Computed values

formula	space group	functional	remark	result	lab value
LiSm$_2$FeO$_6$	P2$_1$/c, no. 14	r2SCAN meta-GGA	without scattering by spins	lattice thermal conductivity along a at 300 K by the Boltzmann equation in r2SCAN 4.61 W/(m K); lattice thermal conductivity along b at 300 K by the Boltzmann equation in r2SCAN 3.41 W/(m K); lattice thermal conductivity along c at 300 K by the Boltzmann equation in r2SCAN 5.70 W/(m K); mean lattice thermal conductivity with one isotope of each element at 300 K by the Boltzmann equation in r2SCAN 4.63 W/(m K); lattice thermal conductivity in its best direction at 300 K by the Boltzmann equation in r2SCAN 5.74 W/(m K)	-
antifluorite dimagnesium silicide	-	r2SCAN meta-GGA	-	lattice thermal conductivity along a at 300 K by the Boltzmann equation in r2SCAN 12.44 W/(m K); lattice thermal conductivity along b at 300 K by the Boltzmann equation in r2SCAN 12.44 W/(m K); lattice thermal conductivity along c at 300 K by the Boltzmann equation in r2SCAN 12.44 W/(m K); free path beyond which half of the heat is carried at 300 K by the Boltzmann equation in r2SCAN 27.6 nm; mean lattice thermal conductivity with one isotope of each element at 300 K by the Boltzmann equation in r2SCAN 13.53 W/(m K); share of the heat-carrying phonons' scattering that is by four-phonon collisions at 300 K by the Boltzmann equation in r2SCAN 8.0 %	thermal conductivity 7.9 W/(m K) (antifluorite, lattice part), thermal conductivity 7.91 W/(m K)
Lu$_6$UO$_{12}$	R-3, no. 148	r2SCAN meta-GGA	-	lattice thermal conductivity along a at 300 K by the Boltzmann equation in r2SCAN 4.74 W/(m K); lattice thermal conductivity along b at 300 K by the Boltzmann equation in r2SCAN 4.74 W/(m K); lattice thermal conductivity along c at 300 K by the Boltzmann equation in r2SCAN 6.28 W/(m K); free path beyond which half of the heat is carried at 300 K by the Boltzmann equation in r2SCAN 82.8 nm; mean lattice thermal conductivity with one isotope of each element at 300 K by the Boltzmann equation in r2SCAN 5.25 W/(m K); share of the heat-carrying phonons' scattering that is by four-phonon collisions at 300 K by the Boltzmann equation in r2SCAN 15.4 %	-
baddeleyite-type niobium(V) oxynitride	-	r2SCAN meta-GGA	-	lattice thermal conductivity along a at 300 K by the Boltzmann equation in r2SCAN 19.34 W/(m K); lattice thermal conductivity along b at 300 K by the Boltzmann equation in r2SCAN 20.49 W/(m K); lattice thermal conductivity along c at 300 K by the Boltzmann equation in r2SCAN 19.18 W/(m K); free path beyond which half of the heat is carried at 300 K by the Boltzmann equation in r2SCAN 51.9 nm; mean lattice thermal conductivity with one isotope of each element at 300 K by the Boltzmann equation in r2SCAN 19.73 W/(m K); share of the heat-carrying phonons' scattering that is by four-phonon collisions at 300 K by the Boltzmann equation in r2SCAN 2.5 %	-